Simulation summary

When InPS [No. 12] is calculated with rev-vdW-DF2, the min. optical phonon freq. at Γ (imag. as negative) is 75.71 cm^-1. When HgSn2SeTe2 [No. 44] is calculated with PET-MAD-S 1.6 (machine-learned potential), the min. optical phonon freq. at Γ (imag. as negative) is -48.21 cm^-1. We ran PET-OMat-S (machine-learned potential) on Ni2Pd4Cu3Sn3 [P3m1] and found that its min. optical phonon freq. at Γ (imag. as negative) is 23.01 cm^-1. We ran r²SCAN on PbCs2Cl4 [No. 12] and found that its min. optical phonon freq. at Γ (imag. as negative) is 37.24 cm^-1. When InLi2Pr [No. 225] is calculated with SevenNet-l3i5 (machine-learned potential), the min. optical phonon freq. at Γ (imag. as negative) is 85.68 cm^-1. We ran SevenNet-0 (machine-learned potential) on MgGaFe6 [No. 123] and found that its min. optical phonon freq. at Γ (imag. as negative) is -69.59 cm^-1. When Co4Hf5Ge [No. 123] is calculated with PBEsol, the min. optical phonon freq. at Γ (imag. as negative) is 19.68 cm^-1. When Zn2Cd2S3Se [No. 160] is calculated with PET-MAD-S 1.6+D3(BJ) (machine-learned potential), the min. optical phonon freq. at Γ (imag. as negative) is 32.65 cm^-1. When C5H3ClN2O2 [No. 1] (P = 8 GPa) is calculated with MACE-MPA-0+D3(BJ) (machine-learned potential), the min. optical phonon freq. at Γ (imag. as negative) is 94.50 cm^-1. We ran Stillinger-Weber (force field) on Hg4Cd2S5Se [No. 156] and found that its min. optical phonon freq. at Γ (imag. as negative) is 29.11 cm^-1. We ran HSE06 on AgScSi2 [No. 129] and found that its min. optical phonon freq. at Γ (imag. as negative) is 77.56 cm^-1. We ran PET-OMat-S (machine-learned potential) on Al2YBN4 [No. 10] and found that its min. optical phonon freq. at Γ (imag. as negative) is -625.5 cm^-1.